TiCoB in P-62m, no spin by r2SCAN meta-GGA → formation energy -0.7 eV per atom
GeS in Cmc21 by DD-RSH-CAM with spin-orbit coupling → calculated excess of the least direct gap over the band gap by DD-RSH-CAM 0.00 eV